When monoclinic Cu2In2S3O in Cm is calculated with DD-r²SCANH, the theoretical E_gap is 1.6 eV.